Computed values

## ordered Hf0.5Zr0.5O2 (Pc), complex of Y incorporated on the Hf sublattice and Sc incorporated on the Hf sublattice (Y_{Hf}–Sc_{Hf}), polar orthorhombic phase, Hf and Zr in alternate (001) planes, charge -1, spin 1/2, about C1 symmetry, nucleus: Hf with 7 O at 2.08 to 2.23 Å, 3.58 Å from the atom with the most spin
HSE06 results
remark: this charge is never the stable one
site spin magnetisation (Voronoi-cell integration): -0.005 electrons
d-orbital spin population in the atom's PAW sphere: -0.005 electrons

## amorphous Si3N4 with 4.3 F and 4.3 NH per nm², etch step (*N)SiF3 + CF4(g) → *N(CF3) + SiF4(g) (CF4 breaking the last Si-N back bond; once the site has reacted with 2 HF), at the Si that starts bonded to F at 1.57, F at 1.58, F at 1.58 and N at 1.67 Å, whose 1.67 Å bond breaks, 1.16 nm² cell
RPBE//r2SCAN+rVV10 results
remark: not checked against measurements; one patch of a glass that a learned potential made; one site of one small amorphous model; the surface is metastable, as it has a lower form
pre-reaction adsorption energy (negative = favorable): 0.11 eV

## vapor-phase exchange reaction of Ta(CH3O)5 with SiH3N(CH3)2 yielding Ta(N(CH3)2)(CH3O)4 and SiH3OCH3
collision-limit rate theory on ωB97M-V//ωB97X-D3(BJ) results
remark: not checked against measurements; no saddle was found, and the real rate may be far lower
common logarithm of an upper bound on the second-order rate coefficient in cm³ molecule⁻¹ s⁻¹ at 100 °C in the infinite-pressure limit: -11.0
common logarithm of an upper bound on the second-order rate coefficient in cm³ molecule⁻¹ s⁻¹ at 200 °C in the infinite-pressure limit: -10.8
common logarithm of an upper bound on the second-order rate coefficient in cm³ molecule⁻¹ s⁻¹ at 300 °C in the infinite-pressure limit: -10.6
common logarithm of an upper bound on the second-order rate coefficient in cm³ molecule⁻¹ s⁻¹ at 400 °C in the infinite-pressure limit: -10.5

## 6-layer stack of BN in Ab Bc Ca Bc Ca Bc stacking, sites lettered from the bottom, anions in capitals
LDA results
remark: not checked against measurements
change in average atomic-site electrostatic potential from layer 1 to layer 2 (numbered from the bottom up): 163.4 mV
change in average atomic-site electrostatic potential from layer 2 to layer 3 (numbered from the bottom up): 141.8 mV
change in average atomic-site electrostatic potential from layer 3 to layer 4 (numbered from the bottom up): -136.7 mV
change in average atomic-site electrostatic potential from layer 4 to layer 5 (numbered from the bottom up): 136.5 mV
change in average atomic-site electrostatic potential from layer 5 to layer 6 (numbered from the bottom up): -157.2 mV

## clean Al(111) single-crystal surface, ordered monolayer of the amine C4H11N (R-NH2 → RNH2*, R = butyl), 4.15 molecules per nm², 2 per cell
BEEF-vdW on rev-vdW-DF2 geometries results
remark: not checked against measurements
bare-substrate work function: 4.27 eV

## HfB2 (P6/mmm), vacancy-assisted Nb migration, on Hf's site, paired with a vacancy of Hf
RPBE on r2SCAN geometries results
remark: not checked against measurements; activation energies built on it missed their lab check
E_m in the (001) plane: 6.79 eV
upper-bound activation energy for migration in three dimensions: 8.55 eV
highest saddle-point energy for solute jumps, relative to the most stable solute–vacancy pair: 6.79 eV

## amorphous In-Ga oxide (In:Ga = 1:1), In atom (neighbours O at 2.08, 2.08, 2.10, 2.14 and 2.28 Å; nearest metal In at 3.03 Å; 2.28 Å from the defect) at an O vacancy (charge +2; the missing O was bonded to 1 In and 2 Ga; nearest metals Ga at 2.1 Å, In at 2.3 Å, Ga at 2.4 Å, Ga at 3.0 Å and In at 3.5 Å)
HSE06 on r2SCAN geometries results
remark: such values missed their lab check, which had only other elements; a learned potential made the glass
¹¹⁵In NMR quadrupolar coupling parameter C_Q: 310 MHz
asymmetry parameter of the nuclear quadrupole interaction: 0.35

## the reaction Si2Cl6* → SiCl2SiCl3* + Cl* on Si-terminated tetragonal MoSi2(112) precovered with 6.5 Cl per nm², 1.24 nm² cell
harmonic transition-state theory on rev-vdW-DF2 results
remark: this method missed its lab check on clean surfaces' barriers; the saddle has no imaginary mode on a rigid slab; the surface itself rearranges; the layer rearranges into a higher form than its reference, and a lower one may exist; may include a further rebuilding of the surface; the barrier may be too low, as DFT didn't follow the whole path; may be too fast, as any rise to the separated fragments isn't counted
common logarithm of the reaction probability per surface collision from the gas phase at 300 °C, layer blocking not included: -15.7

## HfSiO4 (I4_1/amd), complex of a Si-on-Hf antisite defect and a Si-on-Hf antisite defect (Si_{Hf}–Si_{Hf}), charge +2, C1 symmetry, local vibrational mode: the 2nd highest of 4 found about its light atoms, in a phonon gap
r2SCAN results
remark: its lab check passed, but had no case like this; further local modes may be missing
harm. freq.: 748 1/cm
harmonic LVM frequency (²⁸Si → ³⁰Si at both defect Si atoms): 743 1/cm

## Rh(111) + 24.1 H/nm² (adsorbed on the bare surface), 0.75 nm² cell
r2SCAN+rVV10 results
remark: a rebuilt layer, which a real surface needn't reach; r2SCAN+rVV10's magnetism here may be an artefact
mean Bader charge of added H bonded to 3 Rh: -0.14 e
d(H-Rh), mean for added H bonded to 3 Rh: 1.820 Å

## ZnSe, Si incorporated on the Se sublattice (Si_{Se}), neutral, 2 unpaired electrons, 1e20 defects/cm³
r2SCAN + T-matrix and Boltzmann transport results
remark: this method missed its lab check; leaves out scattering by the defect's spin or reorientation; rough, as its electronic state depends on the k-points
lattice thermal conductivity at 300 K with defect scattering from the mass difference only: 17.1 W/mK
κ_L (300 K, defect IFC perturbation only): 9.28 W/mK

## bare Mo(110), band of the rock of CH3 bonded to Ga and Mo (the lower in wavenumber of 2 such; one mode per cell) at the reacting site after the step GaMe3 → GaMe2* + Me*, 1.1 nm² cell
PBEsol results
remark: not checked against measurements; the product may have lower forms
IR intensity per cell with the field normal to the surface: 1.3 km/mol

## tetragonal SrTiO3, Pd incorporated on the Ti sublattice (Pd_{Ti}), charge 0, atom: O with 1 Ti at 1.94 Å, 1 Pd at 1.98 Å and 4 Sr at 2.65 to 2.86 Å, 2.0 Å from the defect
r2SCAN results
QTAIM atomic charge of O in the ground state: -1.17 e
Bader charge difference Δq of O (defective minus pristine crystal): 0.14 e

## a-SiO2 (4.1 F/nm²), Hf atom (bonded to 4 O, and to O of the surface) of intact adsorbed Hf(OMe)4, coverage 0.69 per nm²
r2SCAN ΔSCF on r2SCAN+rVV10 geometries results
remark: not checked against measurements; one small patch, and a learned potential made the glass; the surface is metastable, as it has a lower form; at best metastable, as a reacted form is lower; less sure for a transition metal in a compound
shift in Hf 4f7/2 binding energy relative to 4-fold O-coordinated Hf in gaseous tetramethoxyhafnium: 1.00 eV
initial-state part of the Hf 4f7/2 shift (relative to Hf bonded to 4 O in gaseous Hf(OMe)4): 1.61 eV
final-state (screening) part of the Hf 4f7/2 shift (relative to Hf bonded to 4 O in gaseous Hf(OMe)4): -0.61 eV

## the reaction TiCpCl3* → TiCl3* + (Cp)* on Al-terminated γ-TiAl(110) precovered with 6.6 H per nm², 1.37 nm² cell
harmonic transition-state theory on rev-vdW-DF2 results
remark: this method missed its lab check on clean surfaces' barriers; counts from the reactant's rearranged layer; the top may be too high, as its layer is in a higher form than the reactant's; DFT didn't follow the whole path; may be too fast, as any rise to the separated fragments isn't counted
common logarithm of the reaction probability per surface collision from the gas phase at 300 °C, layer blocking not included: 0.0

## atomic H adsorbed on Al/Ni-terminated NiAl(110) precovered with 1.2 iPr-dad per nm², 1.64 nm² cell, iPr-dad: 1,4-diisopropyl-1,4-diazabutadiene
RPBE//rev-vdW-DF2 results
remark: the same calculation in rev-vdW-DF2 missed its lab check on clean surfaces; the clean surface's cell may differ in width
change in adsorbate binding energy from the clean surface (positive = weakened, negative = strengthened): 0.01 eV

## rutile (TiO2), Co incorporated on the Ti sublattice (Co_{Ti}), charge -1, spin 2, about D2h symmetry, nucleus: Ti with 6 O at 1.90 to 1.99 Å, 2.93 Å from the atom with the most spin, mean of 2 alike
DD-PBE0 on HSE06 geometries results
remark: the ground state is unsure
site spin magnetisation (Voronoi-cell integration): -0.001 electrons

## AlAs, Cr incorporated on the Al sublattice (Cr_{Al}), net spin 3 μB at charge 0 and 4 μB at charge -1
HSE06 results
remark: such values missed their lab check
luminescence band width at 0 K for capture of an electron by the defect with charge 0: 0.14 eV
luminescence band width at 0 K for capture of a hole by the defect with charge -1: 0.15 eV

## hydroxyl-terminated monoclinic HfO2(-111) with 2.3 terminal and 2.3 bridged OH per nm², band of the Mo-O stretch of O bonded to Hf and Mo (one mode per cell) at the reacting site after the step O-MoF5* + H2O → O-MoF4(OH)* + HF (earlier: MoF6 binds at O-H and loses F as HF), 1.3 nm² cell
PBEsol results
remark: not checked against measurements; other bonds also changed, which the equation doesn't show; the product may have lower forms; rough, from few k-points
integrated IR absorption intensity per cell, summed over both in-plane polarisations: 400 km/mol

## zinc-blende Si0.5Ge0.5, complex of a Si-site vacancy and P incorporated on the Si sublattice (V_{Si}–P_{Si}), an ordered alloy, net spin 2 μB at charge -1 and 1 μB at charge -2
r2SCAN results
remark: the same atoms are lower as another defect; the spin is unsure; such values missed their lab check
reorganisation energy λ for q = -1, starting at the q = -2 equilibrium geometry: 0.13 eV
Huang-Rhys parameter for charge state -1, from the relaxed geometry of charge state -2: 11
effective phonon energy ħΩ in charge state -1, along the -1/-2 configuration coordinate: 12 meV
reorganisation energy λ for q = -2, starting at the q = -1 equilibrium geometry: 0.11 eV
Huang-Rhys parameter for charge state -2, from the relaxed geometry of charge state -1: 9.8
effective phonon energy ħΩ in charge state -2, along the -1/-2 configuration coordinate: 11 meV

## a-InGaZnO4 obtained at a quenching rate of 270 K ps⁻¹, In atom (bonded to 6 O; 3.01 Å from the defect) at interstitial H (charge +1; as a hydroxyl; nearest metals Zn at 2.3 Å, Zn at 2.5 Å, Ga at 2.7 Å, Ga at 3.0 Å and In at 3.0 Å)
r2SCAN results
remark: such values missed their lab check, which had only other elements; a learned potential made the glass
¹¹⁵In NMR quadrupolar coupling parameter C_Q: -195 MHz
asymmetry parameter of the nuclear quadrupole interaction: 0.25

## CdTe (F-43m) at a substitutional P doping level of 2.3×10²⁰ cm⁻³ (Te-site dopant fraction x = 1.56%), periodic array of neutral dopants, at the undoped r2SCAN+rVV10 lattice, no spin-orbit coupling
TASK on r2SCAN geometries results
remark: the same calculation in HSE06 missed its lab check
band-filling shift of the absorption edge for as many holes in the rigid bands of the dopant-free host: 0.161 eV
optical mass m_opt of the pristine host in the rigid-band approximation (RBA) at equivalent hole doping: 0.604 mₑ
bare plasma energy for the same number of holes in the rigid bands of the undoped host: 0.718 eV

## amorphous In-Ga oxide (In:Ga = 1:2), O atom (neighbours Ga at 1.87 Å (which has 5 O), Ga at 1.87 Å (3 O), Ga at 1.88 Å (4 O); 2.77 Å from the defect) at an O vacancy holding one H (charge 0; as H on metal; the missing O was bonded to 2 In and 2 Ga; nearest metals Ga at 1.8 Å, In at 2.0 Å, In at 2.3 Å, Ga at 2.5 Å and Ga at 3.7 Å)
r2SCAN results
remark: not checked against measurements; a learned potential made the glass; it may ionize in a larger cell; this form is never the stable one in HSE06
isotropic ¹⁷O hyperfine constant a_iso: -89.0 MHz
principal ¹⁷O hyperfine coupling constant of smallest magnitude: -80.0 MHz
¹⁷O hyperfine tensor eigenvalue of second-largest magnitude: -80.0 MHz
principal ¹⁷O hyperfine coupling constant of largest magnitude: -107 MHz

## Bi3SbTe6 (R-3m), interstitial Pd atom (Pd_{i}), an ordered alloy
r2SCAN+rVV10 results
palladium Bader net charge at a total defect charge of 0: -0.14 e